At the r²SCAN level, silicon substituting for boron in cubic boron arsenide (net charge +1 e) (remark: such values missed their lab check, which had only other elements) shows a mean initial-state B 1s binding energy shift of 11 atoms at 3.4 Å from the defect centre, relative to the pristine crystal of 0.47 eV.
At the r²SCAN level, silicon substituting for boron in c-boron nitride (net charge +1 e) (remark: such values missed their lab check, which had only other elements) shows a mean initial-state B 1s binding energy shift of 12 atoms at 2.6 Å from the defect centre, relative to the pristine crystal of 0.84 eV.